{"compound": "aqueous Si–N bond cleavage in Si(NH2)3-N(SiH3)2 (Si3N4 cluster model) by H2O with the assistance of HF", "system": "3 extra explicit H2O, [etchant] = 1 M, associative pathway", "method": "ωB97M-V/SMD//B3LYP-D4", "remark": "this method missed its lab check", "ΔG(INT6) vs. separated reactants (adduct, 25 °C) [kJ mol⁻¹]": -13.1, "Gibbs energy of the seventh transition state relative to the separated reactants (Si-N breaks, 25 °C) [kJ/mol]": -7.1, "Gibbs free energy of the product complex relative to the separated reactants at 25 °C [kJ mol⁻¹]": -80.4}